Calculated properties

Within hybrid DFT (HSE06), TlSbS2 (R-3m) is found to have a magnetic moment of 0.00 μB/atom.
Within r²SCAN+D4, Ge2AsS2 (C2/m, No. 12) is found to have a magnetic moment of 0.00 μB/atom.